DFT results

HSE06 + one-dimensional multiphonon theory run on β-Si3N4, germanium–hydrogen complex (Ge_Si–H_i), M_tot = 1 μ_B at q = 0, M_tot = 0 μ_B at q = -1 (remark: it has rearranged away from the named sites; one charge is never the lowest (negative U); such values missed their lab check badly, and real capture can be far faster) finished: direct multiphonon capture cross-section at 300 K (electron capture at charge 0) = 3.9e-24 cm², direct multiphonon capture cross-section at 450 K (electron capture at charge 0) = 4.7e-23 cm², direct multiphonon capture coefficient at 300 K (electron capture at charge 0) = 5.5e-17 cm³/s, activation energy of the capture cross-section near 300 K (electron capture at charge 0) = 0.13 eV
DFT-PBEsol run on Pca2₁ Hf0.5Zr0.5O2, polar-phase (011) in-plane lattice, ε∥ = -1%, this phase in its lowest-energy epitaxial orientation, single quasirandom Hf16Zr16O64 supercell (remark: not checked against measurements) finished: energy relative to the polar Pca21 film = 0.0 meV per formula unit
DD-PBE0 on HSE06 geometries run on 4H-SiC (P63mc), sulfur–titanium complex (SC–TiSi), 4H polytype, charge +1, spin 1/2, on the quasi-cubic site of C and the quasi-cubic site of Si, about Cs symmetry, nucleus: Si with 4 C at 1.83 to 1.91 Å, 3.23 Å from the atom with the most spin, mean of 2 alike (remark: not fully relaxed) finished: net spin on the atom (in its Voronoi cell) = 0.006 electrons
RPBE//rev-vdW-DF2 run on elementary step CH3CH2OH* ⟶ CH3CH2O* + H* on a Ru(0001) surface precovered with 2,3-dimethylbutadiene at 1.3 nm⁻², 1.59 nm² cell, dmbd: 2,3-dimethylbutadiene (remark: the reactant is unbound in this method, so this means little) finished: activation barrier from the adsorbed reactant = 0.82 eV